Formula, System, Functional, Remark, Result
bare monoclinic-phase HfO2 (001) substrate, "O atom (bonded to C, and to Hf of the surface) of intact adsorbed CoCp(CO)2, coverage 0.95 per nm²", r2SCAN on r2SCAN+rVV10 geometries, "the surface is metastable, as it has a lower form; a bond of the surface opens", Bader charge on O in the ground state -1.26 e
"hydroxylated monoclinic ZrO2(-111), with 4.5 bridging OH per nm²", "surface O atom (bonded to H and Zr, and to Hf of the adsorbate; 0.9 Å above the adsorbate-free surface's top heavy atom) beside intact adsorbed HfCp2Cl2, coverage 0.75 per nm²", r2SCAN on r2SCAN+rVV10 geometries, "partly dissociated, with a bond stretched by over 18%; at best metastable, as a reacted form is lower; a bond of the surface opens", "Bader charge on O in the ground state -1.33 e; Bader atomic charge q(O) in the core-hole final state, hole charge counted -0.87 e"